Computed values

HfTiO4(110) surface (space group I41/amd), 9.5-Å-thick slab by DFT (LDA) -> electron affinity χ 4.5 eV
alpha-CuV2O6(100) surface (space group P-1), 13.3-Å-thick slab by vdW-DF-C09 (remark: doubtful) -> net spin moment 0.0 μB per atom
NaCdSb(010) surface (space group Pnma), 11.8-Å-thick slab by DFT (LDA) -> E_vac − E_VBM 4.1 eV
In2PAs (space group P213) by TPSS -> computed band gap 0.0 eV
Na5Cl4Br (space group R-3m), neutral Cl vacancy (site 1 of 2), 30-site supercell, all Δμ = 0 relative to the elemental phases by DFT-r2SCAN (remark: doubtful: it includes the strain energy of another functional's geometry) -> E_form 5.0 eV
Co3NiCu2(100) surface (space group C2/m), 6.2-Å-thick slab by DFT (LDA) -> γ_surf 2.7 J m-2
calcite-type GaBO3 (space group R-3c), substitutional Si impurity at the B site, on 1 of 8 sublattice sites by DFT-PBEsol -> energy of substitution 2.6 eV
BeGeAs2(11-20) surface (space group R3m), 7.7-Å-thick slab by DFT-PBEsol -> electron affinity χ 4.7 eV